First-principles data

LiSbS(010) surface (P2_1/m, no. 11), 15.2 Å film by HISS+SOC (remark: doubtful: it includes the strain energy of another functional's geometry) -> surface energy 0.50 J/m²
AuPd14Zr (P4/mmm, no. 123), neutral Pd monovacancy (site 5 of 5), 32-atom cell by r2SCAN -> mean outward shift of the defect site's first shell of neighbours -0.045 Å, largest shift of a host atom 0.069 Å
MgTl2SiSe4 (I-42m) by AM05 -> elastic constant C33 73.79 GPa, elastic constant C44 8.86 GPa, Poisson's ratio (Hill average) 0.312, longitudinal speed of sound in a polycrystal 2.645 km/s, transverse speed of sound in a polycrystal 1.381 km/s, elastic Debye temperature 153.6 K
ScBaSi (P4/nmm, no. 129) by PET-OMat-S (machine-learned potential) -> volume 29.7 Å³ per atom
NiVSi(100) surface (Pnma, no. 62), 8.9 Å film by r2SCAN (remark: doubtful) -> work function 4.80 eV
SnZrHfSe6 (R3, no. 146), 2D sheet, 2 layers by optB88-vdW -> ionization potential 6.08 eV
Sn2TiO6 (P4_2/mnm, no. 136), F substitutional on O (site 2 of 2), 1 in 24 by r2SCAN -> lattice constant a 4.707 Å, lattice constant c 9.452 Å, mean distance from the doped site to its 3 nearest neighbours 2.185 Å, change in volume per atom 0.869 %
Pt3B2(10-10) surface (R-3c, no. 167), 3.4 Å film by HSE06 (remark: doubtful: it includes the strain energy of another functional's geometry) -> surface energy 1.39 J/m²
Sn5Te6(110) surface (C2/m, no. 12), 12.4 Å film by r2SCAN+D3(BJ)-ATM -> density of states within about 0.2 eV of the Fermi level 0.432 states/eV per atom
Al6NiTi (C2, no. 5) by r2SCAN -> energy of formation -0.31 eV per atom
GaInTe3(100) surface (C2, no. 5), 12.8 Å film by r2SCAN -> electron affinity 4.49 eV
InAlSb2 (R3m), neutral In-on-Al antisite (site 1 of 2), 32-atom cell, from the pure elements by HSE06 (remark: doubtful: it includes the strain energy of another functional's geometry) -> defect formation energy 0.06 eV
Ta5Mo3 (Pmm2), Nb substituting for Mo (next to 2 Mo and 6 Ta), 1 in 12 by PET-OMAD-S (machine-learned potential) -> substitution energy 0.32 eV
GaPdY(001) surface (Pnma, no. 62), 11.3 Å film by r2SCAN -> mean distance to the nearest neighbour 2.655 Å, distance between the film's outermost nuclei 10.07 Å, shortest distance between two atoms 2.522 Å
AuPS2 (Pm, no. 6), 2D sheet, 2 layers by HSEsol (remark: doubtful) -> electron affinity 3.75 eV
Nb2Si(100) surface (I4/mcm, no. 140), 6.1 Å film by r2SCAN -> work function 3.55 eV
thortveitite-type Sc2Ge2O7 (C2/m), Cr substituting for Ge, 1 in 6 by optB88-vdW -> net spin moment of the cell 2 μB, largest spin moment on one atom 1.736 μB
Li3SbNi2O6(010) surface (C2/m, no. 12), 4.5 Å film by HISS -> electron affinity 2.35 eV
Fe6Ti7 (R-3m, no. 166) by SevenNet-0 (machine-learned potential) -> elastic constant C44 22.40 GPa, highest zone-centre vibration of the computed cell 293.4 cm⁻¹, Poisson's ratio (Hill average) 0.377, longitudinal speed of sound in a polycrystal 5.073 km/s, transverse speed of sound in a polycrystal 2.256 km/s, elastic Debye temperature 319.1 K
AgLuTe2(11-20) surface (P-3m1, no. 164), 10.6 Å film by LDA -> ionization potential 5.33 eV
Pt2Co(10-10) surface (P-62m, no. 189), 18.9 Å film by HISS -> net moment 1.01 μB per atom
TiHf2O6 (P4_2/mnm, no. 136) by PBEsol -> elastic constant C13 153.6 GPa, elastic constant C33 477.1 GPa, elastic constant C44 104.4 GPa, Poisson's ratio (Hill average) 0.296
V3CrMoAl (I4/mmm) by HSE06 -> volume 13.4 Å³ per atom
Al2InSb3(010) surface (Cc, no. 9), 20.0 Å film by PBEsol -> ionization potential 4.73 eV